formula; symmetry; system; functional; remark; result; expt.
Ge2Si; Cm, #8; -; r²SCAN; -; "lattice constant a 20.43 Å; cell parameter along the b axis 3.939 Å; cell parameter along the c axis 6.499 Å"; -
stannite-type Cu2HgSnTe4; -; germanium substituting for tellurium, 1/16 substitution; r²SCAN; doubtful: the k-mesh, or the interpolation on it, may be too coarse; "lattice constant a 6.205 Å; cell parameter along the c axis 12.39 Å"; -
vanadium(III) oxyfluoride; P41212, #92; -; HSE; -; "lattice constant a 4.642 Å; cell parameter along the c axis 6.098 Å; mass per unit volume 4.345 g/cm3; ⟨dNN⟩ 1.941 Å; separation of the closest pair of atoms 1.882 Å"; VOF (rutile, P42/mnm): density 4.46 g/cm³ (directly observed density)
ZrTi2PtSi4; Pm; Au substituting for Pt, 1 in 4; GGA-PBEsol; -; "lattice constant a 4.928 Å; cell parameter along the b axis 3.702 Å; cell parameter along the c axis 6.839 Å; mean dopant–neighbour distance over the 6 closest atoms 2.689 Å; relative change in volume per atom 1.597 %"; -
15R-carborundum; -; silver substituting for silicon (site 2 of 5), 1/20 substitution; r²SCAN; -; "lattice constant a 3.092 Å; cell parameter along the c axis 38.20 Å; mean dopant–neighbour distance over the 4 closest atoms 2.142 Å; relative change in volume per atom 2.054 %"; -
NbMn4In; F-43m, #216; lead substituting for indium, 1/4 substitution; GGA-PBEsol; -; "lattice constant a 6.800 Å; mean dopant–neighbour distance over the 16 closest atoms 2.869 Å; relative change in volume per atom 0.767 %"; -
Hf3Rh2PdGaAl2; Cm; Co substituting for Rh, 1 in 6; r²SCAN; -; "lattice constant a 7.239 Å; cell parameter along the b axis 12.41 Å; cell parameter along the c axis 3.347 Å; mean dopant–neighbour distance over the 9 closest atoms 2.681 Å; relative change in volume per atom -1.050 %"; -
dizirconium silicide; I4/mcm, #140; magnesium substituting for zirconium, 1/16 substitution; r²SCAN; -; "lattice constant a 6.626 Å; cell parameter along the c axis 5.299 Å; mean dopant–neighbour distance over the 15 closest atoms 3.232 Å; relative change in volume per atom -0.071 %"; -
Nb3CrFe8; Cm, #8; -; GGA-PBEsol; doubtful; "lattice constant a 8.123 Å; cell parameter along the b axis 4.690 Å; cell parameter along the c axis 8.115 Å"; -
Nb2Ru3Al; P4/mmm; -; r²SCAN; -; "lattice constant a 3.110 Å; cell parameter along the c axis 9.280 Å; mass per unit volume 9.543 g/cm3; ⟨dNN⟩ 2.676 Å; separation of the closest pair of atoms 2.653 Å"; -
Ru4Cu3O12; Im-3, #204; -; r²SCAN; -; lattice constant a 7.306 Å; -
cubic tricopper nitride; -; phosphorus substituting for copper, 1/24 substitution; r²SCAN; -; "lattice constant a 3.796 Å; mean dopant–neighbour distance over the 2 closest atoms 2.025 Å; relative change in volume per atom 0.568 %"; -
Zr5SnGe2; Fmmm, #69; antimony substituting for germanium, 1/8 substitution; r²SCAN; -; "lattice constant a 10.23 Å; cell parameter along the b axis 10.26 Å; cell parameter along the c axis 12.80 Å; mean dopant–neighbour distance over the 9 closest atoms 2.903 Å; relative change in volume per atom 1.114 %"; -
Fe5Co6Ga; Immm; -; r²SCAN; -; "lattice constant a 4.016 Å; cell parameter along the b axis 5.686 Å; cell parameter along the c axis 12.07 Å"; -
RbCd4P2As; R-3m; -; r²SCAN; -; "lattice constant a 4.410 Å; cell parameter along the c axis 37.11 Å"; -
ordered Hf2Se0.5S0.5; P-6m2, #187; chlorine substituting for sulfur, 1/4 substitution; r²SCAN; -; "lattice constant a 3.397 Å; cell parameter along the c axis 12.09 Å; mean dopant–neighbour distance over the 6 closest atoms 2.707 Å; relative change in volume per atom 0.081 %"; -
KAlS2; C2/c, #15; -; r²SCAN; -; "lattice constant a 7.772 Å; cell parameter along the b axis 10.85 Å; cell parameter along the c axis 5.787 Å"; -
AlPS3Se; P1, #1; -; r²SCAN; -; "lattice constant a 5.630 Å; cell parameter along the b axis 5.735 Å; cell parameter along the c axis 5.906 Å; mass per unit volume 2.719 g/cm3; ⟨dNN⟩ 2.115 Å; average nearest-neighbor distance around Al (CN = 4) 2.306 Å"; -
AgCN4H4; P-1, #2; cadmium substituting for silver, 1/4 substitution; r2SCAN+D3(BJ); -; "lattice constant a 5.677 Å; cell parameter along the b axis 6.077 Å; cell parameter along the c axis 6.293 Å; mean dopant–neighbour distance over the 2 closest atoms 2.417 Å; relative change in volume per atom 2.881 %"; -
Ag2CuPTe4; I-4, #82; gold substituting for copper, 1/4 substitution; r²SCAN; -; "lattice constant a 6.324 Å; cell parameter along the c axis 11.65 Å; mean dopant–neighbour distance over the 4 closest atoms 2.698 Å; relative change in volume per atom 1.394 %"; -
LiVSe2; R3m, #160; iron substituting for vanadium, 1/7 substitution; r²SCAN; doubtful; "lattice constant a 3.548 Å; cell parameter along the c axis 20.00 Å; mean dopant–neighbour distance over the 6 closest atoms 2.601 Å; relative change in volume per atom 7.143 %"; -
Fe3Al2Si3; P-1, #2; tin substituting for silicon (6-fold site), 1/12 substitution; r²SCAN; -; "lattice constant a 4.608 Å; cell parameter along the b axis 6.292 Å; cell parameter along the c axis 7.439 Å; mean dopant–neighbour distance over the 6 closest atoms 2.542 Å; relative change in volume per atom 2.447 %"; -
ordered MoSe0.75Te1.25; Pm, #6; iodine substituting for selenium (site 3 of 3), 1/6 substitution; r2SCAN+rVV10; -; "lattice constant a 6.015 Å; cell parameter along the b axis 3.472 Å; cell parameter along the c axis 13.97 Å; mean dopant–neighbour distance over the 3 closest atoms 2.767 Å; relative change in volume per atom 1.112 %"; -
AuSbTe; C2/c; Bi substituting for Te, 1 in 12; r²SCAN; -; "lattice constant a 12.10 Å; cell parameter along the b axis 4.717 Å; cell parameter along the c axis 12.55 Å; mean dopant–neighbour distance over the 6 closest atoms 3.231 Å; relative change in volume per atom -0.991 %"; -